amorphous indium gallium oxide with an atomic In:Ga ratio of 3:1, O atom (bonded to 2 In and 1 Ga at 1.89 to 2.15 Å), pristine structure from quench run 1 by r2SCAN with semicore states (remark: such values missed their lab check; a learned potential made the glass) → C_Q(¹⁷O) 3.82 MHz